Simulation summary

Task: estimate the vdW-DF3-opt2 result for NbPt2S3Se3 [#8].
Answer: average DOS within approximately ±0.2 eV of the Fermi level 0.355 states/eV per atom

Task: estimate the PET-MAD-S 1.6 (machine-learned potential) result for CsGaF4 [P4/mmm] (remark: without LO-TO splitting).
Answer: maximum zone-center phonon frequency (no LO-TO splitting) 580 cm⁻¹

Task: estimate the PET-OMat-S (machine-learned potential) result for Sr2Ni2Ru2Si3Ge [C2] (+1.5% biaxial strain in the (001) plane, other dimensions held).
Answer: lowest zone-center optical phonon frequency (negative if imaginary) 101.2 cm⁻¹

Q: What does TASK give for ZrNbSe4 [I-4m2] (-0.5% uniaxial strain along [001])?
A: The average DOS within approximately ±0.2 eV of the Fermi level is 0.374 states/eV per atom.

Q: What does DFT (PBEsol) give for RuIr3 [#65]?
A: The total EPC strength λ is 0.430 and the electronic mean free path ℓ at 300 K is 7.932 nm.

Q: What does DFT (PBEsol) give for Hf3ZrN4Se2 [#8]?
A: The average high-frequency dielectric constant is 10.15 and the isotropically averaged refractive index n(λ → ∞) is 3.187.

Task: estimate the PET-MAD-S 1.6 (machine-learned potential) result for Mg7Ga [#225].
Answer: polycrystalline longitudinal sound velocity 5.246 km/s, polycrystalline shear wave velocity 2.836 km/s and Debye temperature (elastic) 337.6 K

Q: What does DFT (LDA) give for AlIn3P3Sb [#6] (+1.2% strain applied along the [100] axis)?
A: The strain energy per atom is 0.684 meV per atom and the longitudinal stress in uniaxial tension (+) or compression (−) is 0.728 GPa.

Task: estimate the HISS+SOC result for cubic Hf3N4 [I-43d].
Answer: calculated E_g^dir 2.327 eV
Experiment gives it a band gap of 1.8 eV (cubic (c-Hf3N4)).

Task: estimate the DFT (r2SCAN) result for Sn7Si [#160] (+1.5% biaxial (11-20) strain at constant perpendicular cell length).
Answer: average DOS within approximately ±0.2 eV of the Fermi level 0.051 states/eV per atom, strain energy per atom 5.152 meV per atom and mean biaxial stress (tension positive) 1.576 GPa

Task: estimate the DFT (PBEsol) result for In5PAs4 [#119] (remark: without LO-TO splitting).
Answer: maximum zone-center phonon frequency (no LO-TO splitting) 300 cm⁻¹

Q: What does DFT (PBEsol) give for AgCuIn2S2Te2 [C2]?
A: The volume is 26.4 Å³ per atom.